First-principles data

Compound, Symmetry, System, experimental value, Functional, Remark, Calculated width of the largest electronic gap close to EF [eV], Calculated energy gap between occupied and unoccupied states [eV]
Cu2SiS3, Cm, "Cl substituting for S (next to 3 Cu and 1 Si), 1 in 18", undoped Cu2SiS3 (phase not stated): band gap 2.56 eV, LDA, "doubtful: the moment doesn't fit the electron count, so bands are partly filled on this k-mesh", 0.592, 0.000
orthorhombic BaSi2, -, -, "band gap 1.3 eV (orthorhombic, BaSi2 type, 300 K, indirect; one of two listed values)", PBEsol, -, 0.627, 0.627